First-principles data

Fe2Zn in P-3m1 by GGA-PBEsol → plasma energy (carriers by spin, majority) 4.5 eV, states at Fermi level (carriers by spin, majority) 0.35 per eV per atom, electron phonon coupling lambda (carriers by spin, majority) 0.22, transport electron phonon coupling (carriers by spin, majority) 0.22, plasma energy (carriers by spin, minority) 2.2 eV, states at Fermi level (carriers by spin, minority) 0.11 per eV per atom